DFT results

DFT (r2SCAN) gives trigonal ordered Ga₂.₅Al₀.₅NSb₂ (P3m1, trigonal) (remark: without LO-TO splitting) a highest Γ-point phonon frequency of 622 cm^-1.
DFT (PBEsol) predicts that trigonal GaZn₂Hf₃ (P-3m1, trigonal) (remark: without LO-TO splitting) has a highest Γ-point phonon frequency of 202 cm^-1.
DFT (PBEsol) gives tetragonal ordered In₀.₅Ga₁.₅PBi (P-4m2, tetragonal) (remark: without LO-TO splitting) a highest Γ-point phonon frequency of 303 cm^-1.
DFT (PBEsol) predicts that tetragonal ordered In₀.₅Al₀.₅Si (P4/mmm, tetragonal) (remark: without LO-TO splitting) has a highest Γ-point phonon frequency of 290 cm^-1.
DFT (PBEsol) predicts that tetragonal CuZr₃ (P4/mmm, tetragonal) (remark: without LO-TO splitting) has a highest Γ-point phonon frequency of 197 cm^-1.
DFT (PBEsol) predicts that Mg2AsP7 (P1) (+2% biaxial strain in the (001) plane) (remark: without LO-TO splitting) has a highest Γ-point phonon frequency of 463 cm^-1.
DFT (r2SCAN) predicts that Cs4Cd2SnSi (Amm2) (on the lattice of Cs4Zn2SnSi) (remark: without LO-TO splitting) has a highest Γ-point phonon frequency of 305 cm^-1.
MACE-MPA-0 (machine-learned potential) predicts that CaIr2O6 (P-31m) (remark: without LO-TO splitting) has a highest Γ-point phonon frequency of 560 cm^-1.